DFT results

Compound; Space group; System; Method; Substitution energy E_sub [eV]
cubic SrPt₄In; F-43m; substitutional Tl impurity at the In site (Tl_In), substitution level 1/4; PBEsol; 0.3
orthorhombic Ca₂AgSi₃; Fmmm; substitutional Pd impurity at the Ag site (Pd_Ag), substitution level 1/4; rev-vdW-DF2; -1.4